DFT results

r2SCAN+rVV10 run on CaBe(BH₄)₄ in P-4, tetragonal finished: calculated direct band gap = 5.95 eV